DFT results

- Al₆Pd₃Fe₂Li [#12]: r2SCAN meta-GGA maximum local magnetic moment 1.98 μB, Js 0.00 T, spin polarization ratio at the Fermi energy (absolute value) 0.00 %, ferromagnetic stabilization energy relative to the lowest competing magnetic order -82 meV per magnetic atom
- CrBi₂S₄ [#2]: r²SCAN+rVV10 maximum local magnetic moment 2.66 μB, Js 0.00 T, spin polarization ratio at the Fermi energy (absolute value) 0.00 %, ferromagnetic stabilization energy relative to the lowest competing magnetic order -21 meV per magnetic atom
- TiAl₂S₄ [#62]: HSE06+D3 average volume per atom 18.2 Å³/atom
- TiBaP₂ [#164]: r2SCAN meta-GGA magnetic moment 0.00 μ_B/atom
- Sc₃BeC₂F₃ [#186]: r2SCAN meta-GGA G 70 GPa, elastic modulus 168 GPa
- PbW₃ [#12]: r2SCAN meta-GGA theoretical density 16.09 g/cm³, decomposition energy (negative if stable) 72 meV/atom, cohesive energy per atom 6.61 eV/atom, DOS at EF 0.41 per eV per atom
- NiScAs(110) slab [#216], spin-restricted: r2SCAN meta-GGA specific surface energy 1.69 J m⁻²
- V₂TaC₂ [#70]: r2SCAN meta-GGA theoretical VBM–CBM gap 0.00 eV
- InMg₂AgS₄ [#8]: r2SCAN meta-GGA G 17 GPa, elastic modulus 47 GPa
- yttrium niobate [#13]: SCAN magnetic moment 0.00 μ_B/atom
- CoFeSi [#62]: GGA-PBEsol G 116 GPa, elastic modulus 301 GPa
- CsRaAs [F-43m]: r2SCAN meta-GGA magnetic moment 0.00 μ_B/atom
- GaCuGeP₃ [#20]: r²SCAN+rVV10 average volume per atom 18.8 Å³/atom
- Be₃B₂C [#62]: r2SCAN meta-GGA G 230 GPa, elastic modulus 503 GPa
- SrPdSi [P213], (210) surface: r2SCAN meta-GGA vacuum work function 3.54 eV
- Fe₂V₂C [#129], double counting: fixed, bands: pbesol, kelvin: 600: PBEsol+DMFT at 600 K with a fixed double counting percentage of magnetic-ion-derived states at the poorer edge of the DMFT gap Eg, reported as 0 if Eg is zero or set by a wide band 0.00 %
- Pt₃Fe₄O₁₂ [#194]: r²SCAN+U theoretical density 7.70 g/cm³, decomposition energy (negative if stable) 142 meV/atom
- RhCo₂(211) slab [#227]: r2SCAN meta-GGA vacuum work function 4.63 eV
- IrTa [#63]: r2SCAN meta-GGA theoretical VBM–CBM gap 0.00 eV
- PtN2O7 [Pc]: r²SCAN+rVV10 theoretical minimum vertical gap between the valence and conduction bands 1.86 eV
- AgNaSe [#129]: r2SCAN meta-GGA magnetic moment 0.00 μ_B/atom
- Th₄Sr₂H₁₃(110) slab [#25]: r2SCAN meta-GGA specific surface energy 0.83 J m⁻²
- Zn₂ScGe₃ [#156]: r2SCAN meta-GGA formation energy from the elements -0.28 eV/atom
- IrTi₃Sc₂O₁₂ [#13]: r²SCAN+U B0 209 GPa
- RhSiSe₃Cl [#11]: r²SCAN+rVV10 average volume per atom 23.6 Å³/atom
- Mo₃Fe₂LiN₆ [#63]: GGA-PBEsol maximum local magnetic moment 3.13 μB, Js 0.00 T, spin polarization ratio at the Fermi energy (absolute value) 0.00 %, ferromagnetic stabilization energy relative to the lowest competing magnetic order -110 meV per magnetic atom
- ScFeZnO₄ [#91]: r²SCAN+U average volume per atom 11.3 Å³/atom
- rubidium niobate [#227]: r2SCAN meta-GGA theoretical density 4.90 g/cm³, decomposition energy (negative if stable) 41 meV/atom, cohesive energy per atom 5.83 eV/atom
- VHfAlO₆ [#33]: r2SCAN meta-GGA average volume per atom 9.8 Å³/atom
- GeTaS4 [Amm2]: r²SCAN+rVV10 maximum local magnetic moment 0.33 μB, Js 0.00 T, spin polarization ratio at the Fermi energy (absolute value) 0.00 %, ferromagnetic stabilization energy relative to the lowest competing magnetic order -28 meV per magnetic atom
- KTlBiF6 [P21/c], (100) surface: r2SCAN meta-GGA specific surface energy 0.15 J m⁻²
- Ta₂AlGaO₈ [#82]: r2SCAN meta-GGA formation energy from the elements -2.90 eV/atom